Measurements on unstrained BeO (P63mc) find a band gap of 10.6 eV. bromellite (beryllium oxide) (-2.25% uniaxial strain along [0001], other dimensions held) was studied in TASK, where its calculated minimum direct band gap equals 10.07 eV.

NaCl-type calcium telluride (+4.5% biaxial strain in the (110) plane) was studied in HSE06, where its calculated minimum direct band gap equals 3.127 eV.

CsAu (Cmcm) was studied in vdW-DF-cx (remark: doubtful: the gap is so narrow that the bands may be crossed or inverted), where its calculated minimum direct band gap equals 0.157 eV.

monoclinic ScGaN2 (P2/m) was studied in LDA, where its calculated minimum direct band gap equals 1.138 eV.

rhombohedral Bi3InS6 (R3m) (+4.5% biaxial strain in the (0001) plane) was studied in rVV10, where its calculated minimum direct band gap equals 0.323 eV.

orthorhombic V2MoO8 (Cmm2) (-1% biaxial strain in the (001) plane) was studied in HSE06, where its calculated minimum direct band gap equals 2.745 eV.

monoclinic Sc2TlO4F (C2/m) was studied in HSE06, where its calculated minimum direct band gap equals 3.423 eV.

hexagonal GaBNAs (P-6m2) (+1% biaxial strain in the (0001) plane, other dimensions held) was studied in evGW@r²SCAN, where its calculated minimum direct band gap equals 0.621 eV.

Li3MoO3F3 (R3) was studied in r2SCAN, where its calculated minimum direct band gap equals 4.603 eV.

Within PBE0+SOC, monoclinic Ba2AgAuO4 (C2/m) (+3.38% shear strain between [100] and [001]) is found to have a calculated minimum direct band gap of 3.028 eV, a strain energy of 2.110 meV per atom and a shear stress component of 1.120 GPa.

monoclinic Ba2Bi2O2Te3 (C2/m) was studied in HSE06, where its calculated minimum direct band gap equals 1.765 eV.

Within HSE06, CsKRb2Mg4Sb4 (I4mm) is found to have a calculated minimum direct band gap of 1.691 eV.

Within M05-2X, rhombohedral PbCd5S6 (R3) (on the lattice of PbCd5Se6) is found to have a calculated minimum direct band gap of 4.402 eV.

Within evGW@r²SCAN, orthorhombic cadmium stannate (+1.5% uniaxial strain along [001]) is found to have a calculated minimum direct band gap of 1.998 eV.

Within HSE06, monoclinic CaGe3S4 (Pm) (-2.4% biaxial strain in the (010) plane) is found to have a calculated minimum direct band gap of 0.937 eV.

Within HSE06, Th2N2Se (P-3m1) (-1% uniaxial strain along [1-100]) is found to have a calculated minimum direct band gap of 2.456 eV.

Within r2SCAN, rhombohedral RbScSe2 (R-3m) is found to have a calculated minimum direct band gap of 2.386 eV.

tetragonal Mg5ZnO6 (P4/mmm) (at 6 GPa) was studied in HSE06, where its calculated minimum direct band gap equals 5.845 eV.

Within HSE06, rhombohedral LaBN2 (R-3m) is found to have a calculated minimum direct band gap of 4.232 eV.

Within HSE06, cubic LiTaIrAl (F-43m) (+4.5% biaxial strain in the (001) plane, other dimensions held) is found to have a calculated minimum direct band gap of 1.849 eV.

Within optB88-vdW, tetragonal CaMgSe2 (P4/mmm) (-0.5% biaxial strain in the (100) plane) is found to have a calculated minimum direct band gap of 1.441 eV.

rhombohedral PbGeSeTe (R3m) was studied in PBEsol, where its calculated minimum direct band gap equals 0.414 eV.

Within TPSSh, cubic TiAuGa (F-43m) (-1.2% biaxial strain in the (001) plane) is found to have a calculated minimum direct band gap of 1.195 eV.

rhombohedral CdPb3Se3Te (R3m) was studied in DD-RSH-CAM, where its calculated minimum direct band gap equals 2.127 eV.